* Mn3Al2Ge (space group Cmmm): r2SCAN calculated bandgap energy 0.00 eV
* Ba2CaI6 (space group P21/c): HSE06 calculated bandgap energy 4.48 eV
* tetragonal OV8 (space group P42/mnm): HSE06 calculated bandgap energy 0.00 eV
* trigonal MgS5Zn4 (space group P3m1): HSE06 calculated bandgap energy 3.51 eV